Ti5Si2C3 MAX phase, dilute P dopant
functional: r²SCAN
heat of solution of P on C's site: 0.21 eV
heat of solution of P on C's site at saturation: 1.76 eV
change of volume by one atom of P on C's site: 10.0 Å³

Nb2C [P-3m1], dilute P dopant
functional: r²SCAN
heat of solution of P on C's site: -0.62 eV
heat of solution of P on C's site at saturation: 2.17 eV
change of volume by one atom of P on C's site: 9.0 Å³

TiV2C2 [Immm], dilute P dopant
functional: r²SCAN
heat of solution of P on C's site: 0.58 eV
heat of solution of P on C's site at saturation: 2.99 eV
change of volume by one atom of P on C's site: 10.1 Å³

Ti7TaC8 [Fm-3m], dilute P dopant
functional: r²SCAN
heat of solution of P on C's site: -0.08 eV
heat of solution of P on C's site at saturation: 1.59 eV
change of volume by one atom of P on C's site: 9.6 Å³

V8C7 [P4332], dilute P solute
functional: r²SCAN
heat of solution of P on C's site: 1.80 eV
heat of solution of P on C's site at saturation: 2.50 eV
change of volume by one atom of P on C's site: 10.1 Å³

Ti3VC4 [Cmmm], dilute P dopant
functional: r²SCAN
heat of solution of P on C's site: 1.12 eV
heat of solution of P on C's site at saturation: 1.84 eV
change of volume by one atom of P on C's site: 10.3 Å³

TaNb4C4 [I4/m], dilute P solute
functional: r²SCAN
heat of solution of P on C's site: 0.78 eV
heat of solution of P on C's site at saturation: 2.42 eV
change of volume by one atom of P on C's site: 9.7 Å³

Ti3SiC2 [P63/mmc], dilute P solute
functional: r²SCAN
heat of solution of P on C's site: 0.23 eV
heat of solution of P on C's site at saturation: 1.86 eV
change of volume by one atom of P on C's site: 9.5 Å³